DFT results

TiCrNiAl (space group F-43m, no. 216), +2.4% strain along [001], no Poisson relaxation by r²SCAN => mean distance to the closest neighbouring atom 2.651 angstrom, smallest first-neighbour distance of nickel 2.651 angstrom, distance from Ni to its farthest first-shell neighbor 2.651 angstrom
Al2SSe2 (space group Imm2, no. 44), in the unit cell of Ga2SSe2 by r²SCAN => mean distance to the closest neighbouring atom 2.279 angstrom, avg. NN distance at the Al site (4 neighbors) 2.367 angstrom
rutile SnO2 (space group P42/mnm), +2.4% shear strain between [001] and [110] by HSE06 => mean distance to the closest neighbouring atom 2.052 angstrom, smallest first-neighbour distance of tin 2.046 angstrom, distance from Sn to its farthest first-shell neighbor 2.074 angstrom
Sr2Bi2O7 (space group Imma, no. 74), +1% biaxial strain in (010), no Poisson relaxation by HSE06 => mean distance to the closest neighbouring atom 2.151 angstrom, smallest first-neighbour distance of strontium 2.423 angstrom, distance from Sr to its farthest first-shell neighbor 2.956 angstrom
CuHg2ScSe4 (space group I-4), on the lattice of CuHg2AlSe4 by r²SCAN => mean distance to the closest neighbouring atom 2.454 angstrom, avg. NN distance at the Sc site (4 neighbors) 2.544 angstrom
LaZrCu2Sb2 (space group P-3m1, no. 164), in the unit cell of LaZrPd2Sb2 by r²SCAN => mean distance to the closest neighbouring atom 2.835 angstrom, avg. NN distance at the Cu site (7 neighbors) 2.836 angstrom
CsAg2Bi (space group Pmmn, no. 59), in the unit cell of CsNa2Bi by r²SCAN => mean distance to the closest neighbouring atom 3.073 angstrom, avg. NN distance at the Ag site (6 neighbors) 3.032 angstrom
ordered Mg0.5Zn0.5Te (space group P-4m2, no. 115), +2.4% strain along [001], no Poisson relaxation by r²SCAN => mean distance to the closest neighbouring atom 2.719 angstrom, smallest first-neighbour distance of tellurium 2.690 angstrom, distance from Te to its farthest first-shell neighbor 2.804 angstrom
GeSi7 (space group R3m), on the lattice of SnSi7 by GGA-PBEsol => mean distance to the closest neighbouring atom 2.404 angstrom, avg. NN distance at the Ge site (4 neighbors) 2.430 angstrom
Sr2CuIn3 (space group Cm, no. 8), in the unit cell of Sr2AuIn3 by r²SCAN => mean distance to the closest neighbouring atom 3.002 angstrom, avg. NN distance at the Cu site (4 neighbors) 2.814 angstrom
RbClF2 (space group R-3m, no. 166), in the unit cell of CsClF2 by r²SCAN => mean distance to the closest neighbouring atom 2.162 angstrom, avg. NN distance at the Rb site (6 neighbors) 3.016 angstrom
ordered Sn0.4Ge0.2Si0.4 (space group R-3m, no. 166), +1.6% biaxial strain in (0001), no Poisson relaxation by r²SCAN => mean distance to the closest neighbouring atom 2.520 angstrom, smallest first-neighbour distance of tin 2.606 angstrom, distance from Sn to its farthest first-shell neighbor 2.848 angstrom
ScSnSbTe4 (space group R3m, no. 160), +2% strain along [0001], no Poisson relaxation by r2SCAN+rVV10 => mean distance to the closest neighbouring atom 2.986 angstrom, smallest first-neighbour distance of scandium 2.884 angstrom, distance from Sc to its farthest first-shell neighbor 3.054 angstrom
RbLi2ScAs2 (space group P-3m1, no. 164), in the unit cell of RbLi2ScSb2 by HSE06 => mean distance to the closest neighbouring atom 2.942 angstrom, avg. NN distance at the As site (3 neighbors) 2.666 angstrom
Rb3AgBr2 (space group I4/mmm, no. 139), in the unit cell of Cs3AgBr2 by HSE06 => mean distance to the closest neighbouring atom 3.601 angstrom, avg. NN distance at the Rb site (6 neighbors) 3.741 angstrom
BeF2 (beryllium difluoride) (space group I-42d, no. 122) by HSE06 (remark: doubtful: two programs disagree under PBEsol) => mean distance to the closest neighbouring atom 1.547 angstrom, average distance between F and its 2 nearest neighbours 1.547 angstrom
Hf2PdPt3 (space group P4mm, no. 99), in the unit cell of Hf2PdAu3 by r²SCAN => mean distance to the closest neighbouring atom 2.793 angstrom, avg. NN distance at the Pt site (10 neighbors) 2.888 angstrom
ordered Rb0.5Li0.5Br (space group Immm, no. 71), +1.5% strain along [100], no Poisson relaxation by r²SCAN => mean distance to the closest neighbouring atom 2.769 angstrom, smallest first-neighbour distance of bromine 2.507 angstrom, distance from Br to its farthest first-shell neighbor 2.594 angstrom
Cs2CaCd2S4 (space group C2/m, no. 12), in the unit cell of Cs2CaCd2Se4 by r²SCAN => mean distance to the closest neighbouring atom 2.849 angstrom, average S-site bond length (first coordination sphere) 2.607 angstrom
CaMg2Sb2 (space group P-3m1, no. 164), +1.5% strain along [11-20], no Poisson relaxation by r²SCAN => mean distance to the closest neighbouring atom 2.940 angstrom, smallest first-neighbour distance of calcium 3.276 angstrom, distance from Ca to its farthest first-shell neighbor 3.303 angstrom
Ga2CO (space group I-42d), on the lattice of Al2CO by HSE06 => mean distance to the closest neighbouring atom 1.916 angstrom, avg. NN distance at the Ga site (4 neighbors) 1.935 angstrom
GaSiCN (space group P3m1), on the lattice of AlSiCN by r²SCAN => mean distance to the closest neighbouring atom 1.832 angstrom, avg. NN distance at the Ga site (4 neighbors) 1.940 angstrom
CdSnS3 (space group R-3, no. 148), in the unit cell of ZnSnS3 by r2SCAN+D3(BJ) => mean distance to the closest neighbouring atom 2.507 angstrom, avg. NN distance at the Cd site (3 neighbors) 2.530 angstrom
WCo2 (space group Fd-3m, no. 227), in the unit cell of TaCo2 by r²SCAN => mean distance to the closest neighbouring atom 2.525 angstrom, avg. NN distance at the W site (16 neighbors) 2.831 angstrom